Simulation summary

When random substitution of aluminum by phosphorus in AlRu (space group Pm-3m, no. 221) (2.8 per 100 lattice sites, or 6% of the Al sites) is calculated with PBEsol, the density of states at the Fermi level is 0.74 states/(eV atom). We ran PBEsol on random substitution of aluminum by arsenic in Al (space group Fm-3m, no. 225) (12.0 per 100 lattice sites) and found that its density of states at the Fermi level is 0.41 states/(eV atom).